DFT results

[DD-RSH-CAM + a hydrogenic model with r2SCAN's band mass] AlGaSb2 in P-4m2, Be_{Ga}, atomically ordered alloy (remark: spin-orbit coupling matters here, and is left out; this method missed its lab check): E(-1/0) - E_VBM = 0.02 eV, E_CBM - E(-1/0) = 1.14 eV